Simulation summary

1. In$_2$NaO$_{12}$P$_3$Zn (C2/c): r2SCAN net moment 0.00 μB/atom
2. HfLi$_3$Mg$_6$O$_{12}$Ta (F222): r2SCAN net moment 0.00 μB/atom
3. ScZr3C3Br2 (P2/c): r2SCAN net moment 0.00 μB/atom
4. Pt$_4$ScZn$_{11}$ (P4/mmm): PBEsol net moment 0.00 μB/atom
5. As$_2$BaBe$_2$ (I4/mcm): r2SCAN+rVV10 net moment 0.00 μB/atom
6. CCo$_3$Sc (Pm$\bar{3}$m): r2SCAN net moment 0.64 μB/atom
7. Mg4Ta6Mo6InGeC9 (C2/m): r2SCAN net moment 0.00 μB/atom
8. Cu$_2$O$_4$Sr (Cmmm): HSE06 net moment 0.00 μB/atom
9. BiF$_2$I (P3m1): r2SCAN+rVV10 net moment 0.00 μB/atom
10. Sr5MgP2F (I4/mcm): r2SCAN net moment 0.00 μB/atom
11. Sn$_2$(AsO$_4$)(PO$_4$)(OH)$_2$·2H$_2$O (P$\bar{1}$): r2SCAN net moment 0.00 μB/atom
12. Ge$_2$S$_5$Sc$_2$ (P$\bar{3}$m1): r2SCAN+rVV10 net moment 0.00 μB/atom
13. Fe$_5$Si$_3$ (Cmmm): r2SCAN net moment 0.00 μB/atom; vs measured: Fe5Si3 (D8_8 (Mn5Si3 type), P63/mcm): saturation moment per atom = 0.606 μB (0 K)
14. NSi$_3$Zr$_5$ (P6$_3$/mcm): r2SCAN net moment 0.00 μB/atom
15. ScTi3C4 (R-3m): r2SCAN net moment 0.00 μB/atom
16. NiIr2ZnGaGe2 (P4/nmm): r2SCAN net moment 0.00 μB/atom